First-principles data

Task: estimate the HSE06-D3(BJ)//r²SCAN+rVV10 result for the etch step (*Si)2Si(OH)2 + H2O(g) → (*Si)Si(OH)3 + *SiH (H2O breaking the Si-Si back bond; once the site has reacted with 1 H2O) on H-covered Si0.5Ge0.5(100) surface (2×1, 1 H on each dimer atom) (attack on the 2.36 Å bond of Si, initial distances to O, O, Si and Si of 1.64, 1.65, 2.36 and 2.36 Å respectively, 1.22 nm² slab cell) (remark: its k-points omit Γ, so the gap may be too wide; one random arrangement of the alloy).
Answer: calculated gap of the thin slab with its surface states (before the step) 2.11 eV, highest occupied level of the slab (before the step, relative to vacuum) -5.19 eV, lowest unoccupied level of the slab (before the step, relative to vacuum) -3.08 eV, calculated gap of the thin slab with its surface states (at the transition state) 1.77 eV and calculated gap of the thin slab with its surface states (with the products adsorbed) 2.20 eV

Q: What does HSE06-D3(BJ)//r²SCAN+rVV10 give for the etch step *ZnF + HF(g) → *ZnF-F + H (on 1 O) (HF splitting its H-F bond) on fluorinated wurtzite ZnO(0001), with 5.6 bridging F per nm² (initial-state bond distances from one O at the site to Zn: 1.93, 1.93, 1.93 and 1.98 Å, surface cell of 1.08 nm²) (remark: the polar slab has an unscreened field)?
A: The calculated gap of the thin slab with its surface states (before the step) is 2.91 eV, the highest occupied level of the slab (before the step, relative to vacuum) is -7.64 eV, the lowest unoccupied level of the slab (before the step, relative to vacuum) is -4.73 eV, the calculated gap of the thin slab with its surface states (at the transition state) is 2.93 eV and the calculated gap of the thin slab with its surface states (with the products adsorbed) is 2.93 eV.

Q: What does HSE06-D3(BJ)//r²SCAN+rVV10 give for the reaction O-SiH3* + H → O-SiH2* + H2 (hydrogen abstraction by a radical; following O-H* + SiH3(NiPr2) → O-SiH3* + HNiPr2; the grafted Si is bonded to one O of the surface) on α-cristobalite SiO2(101) with 4.9 single silanols per nm² (1.63 nm² cell)?
A: The calculated gap of the thin slab with its surface states (before the step) is 7.51 eV, the highest occupied level of the slab (before the step, relative to vacuum) is -8.85 eV, the lowest unoccupied level of the slab (before the step, relative to vacuum) is -1.34 eV, the calculated gap of the thin slab with its surface states (at the transition state) is 5.38 eV, the calculated gap of the thin slab with its surface states (after the step, with any gaseous product gone) is 3.01 eV and the highest occupied level of the slab (after the step, with any gaseous product gone, relative to vacuum) is -6.06 eV.

Q: What does HSE06-D3(BJ)//r²SCAN+rVV10 give for the reaction As4(g) → As4* (adsorption of a growth species) on clean GaP(001)-2×4 with mixed dimers (cell area 2.36 nm²) (remark: its k-points omit Γ, so the gap may be too wide)?
A: The calculated gap of the thin slab with its surface states (before adsorption) is 1.93 eV, the highest occupied level of the slab (before adsorption, relative to vacuum) is -5.05 eV, the lowest unoccupied level of the slab (before adsorption, relative to vacuum) is -3.12 eV, the calculated gap of the thin slab with its surface states (with the molecule adsorbed) is 1.72 eV, the highest occupied level of the slab (with the molecule adsorbed, relative to vacuum) is -4.96 eV and the lowest unoccupied level of the slab (with the molecule adsorbed, relative to vacuum) is -3.24 eV.

Task: estimate the HSE06-D3(BJ)//r²SCAN+rVV10 result for the etch step (*NH)2(*O)SiF + HCl(g) → (*NH)(*O)SiClF + *NH2 (HCl breaking the Si-N back bond) on amorphous Si2N2O with 1.7 NH2, 3.4 OH and 3.4 NH per nm² (at the Si that starts bonded to F at 1.59, O at 1.64, N at 1.69 and N at 1.71 Å, whose 1.71 Å bond breaks, 1.18 nm² cell) (remark: its edge-sharing tetrahedra may be unusually reactive; one patch of a glass that a learned potential made; one site of one small amorphous model; the surface is metastable, as it has a lower form).
Answer: calculated gap of the thin slab with its surface states (with the products adsorbed) 5.20 eV

Task: estimate the HSE06-D3(BJ)//r²SCAN+rVV10 result for the etch step *AlF3 + *O + HF(g) + H2O(g) → *AlF3-F + *O-H + H2O(g) (HF splitting its H-F bond over AlF3 and O, with H2O as the proton's relay) on fluorinated α-Al2O3(0001), with 15.3 bridging F per nm² (cell area 1.37 nm²).
Answer: calculated gap of the thin slab with its surface states (before the step) 8.68 eV, highest occupied level of the slab (before the step, relative to vacuum) -10.2 eV and lowest unoccupied level of the slab (before the step, relative to vacuum) -1.52 eV

Q: What does HSE06-D3(BJ)//r²SCAN+rVV10 give for the etch step *Ga + *OH + HCl(g) → *Ga-Cl + H2O(g) (HCl turning OH into H2O) on GaN(10-10), with one OH on each top Ga and one H on each top N (0.99 nm² cell)?
A: The calculated gap of the thin slab with its surface states (before the step) is 3.84 eV, the highest occupied level of the slab (before the step, relative to vacuum) is -7.14 eV, the lowest unoccupied level of the slab (before the step, relative to vacuum) is -3.30 eV, the calculated gap of the thin slab with its surface states (after the step, with any gaseous product gone) is 3.85 eV, the highest occupied level of the slab (after the step, with any gaseous product gone, relative to vacuum) is -7.42 eV and the lowest unoccupied level of the slab (after the step, with any gaseous product gone, relative to vacuum) is -3.57 eV.

Q: What does r²SCAN+rVV10 give for the etch step *OH + *OH → *O + H2O(g) (H2O forming from OH and a neighbouring OH; once the site has reacted with 2 HF) on clean MgO(100) (cell area 1.41 nm²) (remark: the initial surface may have a lower form)?
A: The calculated gap of the thin slab with its surface states (before the step) is 4.18 eV.

Q: What does HSE06-D3(BJ)//r²SCAN+rVV10 give for the etch step (*N)3SiF + HF(g) + NH3(g) → (*N)2SiF2 + *NH + NH3(g) (HF breaking the Si-N back bond, with NH3 as the proton's relay) on amorphous Si3N4 with 4.3 NH2 and 4.3 NH per nm² (at the Si that starts bonded to F at 1.61, N at 1.74, N at 1.74 and N at 1.75 Å, whose 1.74 Å bond breaks, 1.16 nm² cell) (remark: one patch of a glass that a learned potential made; one site of one small amorphous model; the surface is metastable, as it has a lower form)?
A: The calculated gap of the thin slab with its surface states (before the step) is 4.51 eV, the highest occupied level of the slab (before the step, relative to vacuum) is -5.37 eV and the lowest unoccupied level of the slab (before the step, relative to vacuum) is -0.86 eV.

Task: estimate the HSE06-D3(BJ)//r²SCAN+rVV10 result for a neutral Bi atom on Si's site in Si(001)-2×1 with H termination (cell area 2.36 nm²) (remark: its electronic state is in doubt; its k-points omit Γ, so the gap may be too wide).
Answer: calculated gap of the thin slab with its surface states (with Bi in the ninth atomic layer) 0.14 eV, highest occupied level of the slab (with Bi in the ninth atomic layer, relative to vacuum) -3.69 eV and lowest unoccupied level of the slab (with Bi in the ninth atomic layer, relative to vacuum) -3.55 eV

Task: estimate the r²SCAN+rVV10 result for the reaction N-H* + Si2Cl6 → N-Si(SiCl3)Cl2* + HCl (first ligand exchange; SiCl3 = trichlorosilyl) on NH2-functionalized Si(100)-(2×1) with one NH2/H pair on each dimer, identically oriented throughout the row (cell area 1.18 nm²) (remark: its k-points omit Γ, so the gap may be too wide).
Answer: calculated gap of the thin slab with its surface states (before the step) 1.52 eV, calculated gap of the thin slab with its surface states (at the transition state) 1.58 eV and calculated gap of the thin slab with its surface states (after the step, with any gaseous product gone) 1.54 eV

Task: estimate the HSE06-D3(BJ)//r²SCAN+rVV10 result for the etch step (*Ge)2(*GeCl)GeCl + HF(g) → (*Ge)2(*GeCl)GeF + HCl(g) (HF replacing Cl) on Ge(100)-(2×1), with one Cl on each dimer atom (1.28 nm² cell) (remark: its k-points omit Γ, so the gap may be too wide).
Answer: calculated gap of the thin slab with its surface states (before the step) 1.69 eV, highest occupied level of the slab (before the step, relative to vacuum) -6.68 eV, lowest unoccupied level of the slab (before the step, relative to vacuum) -5.00 eV, calculated gap of the thin slab with its surface states (at the transition state) 1.66 eV, calculated gap of the thin slab with its surface states (after the step, with any gaseous product gone) 1.69 eV and highest occupied level of the slab (after the step, with any gaseous product gone, relative to vacuum) -6.76 eV

Q: What does HSE06-D3(BJ)//r²SCAN+rVV10 give for the etch step (*C)3SiH + F2(g) → (*C)2SiHF + *CF (F2 breaking the Si-C back bond) on H/4H-SiC(0001) at a coverage of one H on every surface Si site (cell area 0.98 nm²) (remark: a ligand bridges two atoms, which the equation doesn't show; on the hexagonally stacked one of this polytype's two terraces)?
A: The calculated gap of the thin slab with its surface states (after the step, with any gaseous product gone) is 3.38 eV, the highest occupied level of the slab (after the step, with any gaseous product gone, relative to vacuum) is -6.70 eV and the lowest unoccupied level of the slab (after the step, with any gaseous product gone, relative to vacuum) is -3.32 eV.

Q: What does HSE06-D3(BJ)//r²SCAN+rVV10 give for a neutral Pb atom on Si's site in H-covered Si(001)-2×1 (2.36 nm² cell) (remark: its k-points omit Γ, so the gap may be too wide)?
A: The calculated gap of the thin slab with its surface states (with Pb in the fourth atomic layer (between the dimer rows)) is 1.77 eV, the highest occupied level of the slab (with Pb in the fourth atomic layer (between the dimer rows), relative to vacuum) is -5.23 eV, the lowest unoccupied level of the slab (with Pb in the fourth atomic layer (between the dimer rows), relative to vacuum) is -3.46 eV, the calculated gap of the thin slab with its surface states (with Pb in the fourth atomic layer (under a dimer row)) is 1.76 eV, the highest occupied level of the slab (with Pb in the fourth atomic layer (under a dimer row), relative to vacuum) is -5.23 eV and the lowest unoccupied level of the slab (with Pb in the fourth atomic layer (under a dimer row), relative to vacuum) is -3.47 eV.

Task: estimate the HSE06-D3(BJ)//r²SCAN+rVV10 result for the reaction H* + H* → H2(g) (recombinative desorption) at two neighbouring top atoms (C-H and C-H) on H-covered diamond(111) (cell area 0.88 nm²) (remark: its k-points omit Γ, so the gap may be too wide).
Answer: calculated gap of the thin slab with its surface states (before the step) 3.76 eV, highest occupied level of the slab (before the step, relative to vacuum) -4.42 eV, lowest unoccupied level of the slab (before the step, relative to vacuum) -0.66 eV, calculated gap of the thin slab with its surface states (at the transition state) 2.97 eV, calculated gap of the thin slab with its surface states (after the step, with any gaseous product gone) 2.77 eV and highest occupied level of the slab (after the step, with any gaseous product gone, relative to vacuum) -4.35 eV

Task: estimate the HSE06-D3(BJ)//r²SCAN+rVV10 result for the reaction SiMe3(NMe2) → SiMe3* + NMe2* (dissociative adsorption) on unterminated amorphous HfO2 (cell area 1.19 nm²) (remark: one patch of a glass that a learned potential made).
Answer: calculated gap of the thin slab with its surface states (before the step) 5.28 eV, highest occupied level of the slab (before the step, relative to vacuum) -7.80 eV, lowest unoccupied level of the slab (before the step, relative to vacuum) -2.52 eV and calculated gap of the thin slab with its surface states (with the products adsorbed) 3.62 eV

Task: estimate the HSE06-D3(BJ)//r²SCAN+rVV10 result for the reaction PH2C(CH3)3(g) → PHC(CH3)3* + H* (dissociative adsorption; PHC(CH3)3 goes to the In atom and H to the P atom) at two top atoms that surface each other across a trough (bare In and bare P) on adsorbate-free InP(110) (cell area 1.47 nm²) (remark: its k-points omit Γ, so the gap may be too wide).
Answer: calculated gap of the thin slab with its surface states (before the step) 2.37 eV, highest occupied level of the slab (before the step, relative to vacuum) -5.83 eV, lowest unoccupied level of the slab (before the step, relative to vacuum) -3.46 eV, calculated gap of the thin slab with its surface states (at the transition state) 2.27 eV and calculated gap of the thin slab with its surface states (with the products adsorbed) 2.19 eV

Q: What does HSE06-D3(BJ)//r²SCAN+rVV10 give for a neutral Ge atom on C's site in H-covered diamond(111) (0.88 nm² cell) (remark: its k-points omit Γ, so the gap may be too wide)?
A: The calculated gap of the thin slab with its surface states (with Ge in the top atomic layer) is 3.37 eV, the highest occupied level of the slab (with Ge in the top atomic layer, relative to vacuum) is -4.05 eV, the lowest unoccupied level of the slab (with Ge in the top atomic layer, relative to vacuum) is -0.68 eV, the calculated gap of the thin slab with its surface states (with Ge in the second atomic layer) is 3.41 eV, the highest occupied level of the slab (with Ge in the second atomic layer, relative to vacuum) is -4.03 eV and the lowest unoccupied level of the slab (with Ge in the second atomic layer, relative to vacuum) is -0.62 eV.